DFT results

LiMn2GaO4 in I-42m
functional: DFT-PBEsol
remark: not the ground state
elastic constant C44: 40.37 GPa
largest spin moment on one atom: 4.056 μB
Poisson's ratio (Hill average): 0.375
longitudinal speed of sound in a polycrystal: 5.687 km/s
transverse speed of sound in a polycrystal: 2.547 km/s
elastic Debye temperature: 373.8 K

TiSi3C4 in P-4m2
functional: AK13
mean electron mass: 0.42 m_e